Computed values

| crystal | symmetry | method | bulk modulus [GPa] |
|---|---|---|---|
| monoclinic Nb18CrGa11 | C2, no. 5 | r2SCAN | 175 |
| orthorhombic V4Ge2C | Pbam, no. 55 | r2SCAN | 187 |
| orthorhombic V3AsN | Cmcm, no. 63 | r2SCAN | 159 |
| monoclinic GaAl2Te3 | C2/m, no. 12 | r2SCAN | 15 |
| AuCu3-type YTl3 | Pm-3m | r2SCAN | 54 |
| monoclinic Nb3Mo7 | C2/m, no. 12 | r²SCAN+rVV10 | 248 |
| orthorhombic TiTa4B6 | Cmmm, no. 65 | r2SCAN | 292 |
| hexagonal LaMn6Sn2Ge4 | P6/mmm, no. 191 | r2SCAN | 70 |